Crystal	Space group	Case	Theory	Remark	Surface energy per unit area [J m-2]
(110) eta-AuSn4 surface	Ccce	-	r2SCAN meta-GGA	perhaps lowered by a distortion	0.42
(011) NiSO4 surface	Cmcm	-	r2SCAN meta-GGA	-	0.66
KSbO2	C2/c	(010) surface	r2SCAN+rVV10	-	0.28
(0001) Ge2W2Mo3N4Te6S2 surface	P3	-	r2SCAN meta-GGA	-	0.02